DFT results

Compound; Symmetry; Functional; Remark; Excess enthalpy over a mechanical mixture of F-43m BeTe and F-43m BeO [meV/atom]
Be2TeO; No. 115; PBEsol; doubtful: the cell and its end members may not have kept one structure; 668.3